Simulation summary

Si at the Σ19 (331) symmetric tilt boundary about the [1-10] axis in fcc Al, most favorable segregation site, 1 solute per 0.87 nm² by r²SCAN -> shortest Si-Al distance from the solute 2.54 Å, Voronoi atomic volume of segregated Si 16.1 Å³